First-principles data

Task: estimate the r2SCAN result for Y_Ta in trigonal tantalum diboride (P-3m1, no. 164) (substitution level 1/18).
Answer: lattice constant a 3.096 Å, lattice constant c 3.338 Å, mean distance from the doped site to its 12 nearest neighbours 2.485 Å and change in volume per atom 1.304 %

Task: estimate the r2SCAN result for N_O in cubic barium indium oxide (Ba3InO) (Pm-3m, no. 221) (N doping level: 25%).
Answer: lattice constant a 5.523 Å, mean distance from the doped site to its 6 nearest neighbours 2.721 Å and change in volume per atom 1.038 %

Task: estimate the PBEsol result for Zr_U in orthorhombic uranium iron silicide (UFeSi) (Pnma, no. 62) (Zr doping level: 25%).
Answer: lattice constant a 6.885 Å, lattice constant b 3.970 Å, lattice constant c 6.499 Å, mean distance from the doped site to its 14 nearest neighbours 2.945 Å and change in volume per atom 0.285 %

Task: estimate the r2SCAN result for Zn_Al (4-fold site) in monoclinic In4Al2N5As (Cm, no. 8) (substitution level 1/6).
Answer: lattice constant a 13.41 Å, lattice constant b 3.409 Å, lattice constant c 8.408 Å, mean distance from the doped site to its 4 nearest neighbours 2.078 Å and change in volume per atom 0.335 %

Q: What does r2SCAN give for trigonal Ga4NP2Sb (P3m1, no. 156)?
A: The lattice constant a is 3.806 Å and the lattice constant c is 12.66 Å.

Q: What does rVV10 give for In_Mn in tetragonal manganese selenide (P4/nmm, no. 129) (substitution level 1/16)?
A: The lattice constant a is 4.083 Å, the lattice constant c is 5.474 Å, the mean distance from the doped site to its 4 nearest neighbours is 2.705 Å and the change in volume per atom is 1.770 %.

Q: What does r2SCAN give for B_Si in wurtz-stannite Ag2ZnSiS4 (substitution level 1/4)?
A: The lattice constant a is 7.196 Å, the lattice constant b is 7.023 Å, the lattice constant c is 6.392 Å, the mean distance from the doped site to its 4 nearest neighbours is 1.939 Å and the change in volume per atom is -2.811 %.

Q: What does r2SCAN+D3(BJ) give for monoclinic hafnium titanium selenide (HfTiSe4) (C2/m, no. 12)?
A: The lattice constant a is 13.75 Å, the lattice constant b is 3.651 Å, the lattice constant c is 6.322 Å, the density is 6.382 g/cm³, the mean distance to the nearest neighbour is 2.584 Å and the β of the conventional cell is 117.3 °.

Q: What does r2SCAN give for O_N (next to 2 Ga and 2 In) in orthorhombic indium gallium aluminum nitride (In2GaAlN4) (Amm2, no. 38) (O doping level: 4.17%)?
A: The lattice constant a is 3.323 Å, the lattice constant b is 6.639 Å, the lattice constant c is 9.534 Å, the mean distance from the doped site to its 4 nearest neighbours is 2.116 Å and the change in volume per atom is 0.560 %.

Task: estimate the PBEsol result for a thin film exposing the (110) face of B4CO4 (slab thickness of about 12 Å, surface indexed in the ordered cell).
Answer: lattice constant a 3.687 Å, lattice constant b 8.058 Å, mean distance to the nearest neighbour 1.469 Å and height between the outermost atoms 11.12 Å

Q: What does r2SCAN give for tetragonal La2Ta2O5Se2 (I4/mmm, no. 139)?
A: The lattice constant a is 4.083 Å, the lattice constant c is 23.41 Å, the density is 7.466 g/cm³, the mean distance to the nearest neighbour is 2.244 Å and the shortest distance between two atoms is 1.884 Å.

Task: estimate the PBEsol result for triclinic In4Ga3As2Sb5 (P1, no. 1).
Answer: lattice constant a 3.998 Å, lattice constant b 9.056 Å and lattice constant c 10.30 Å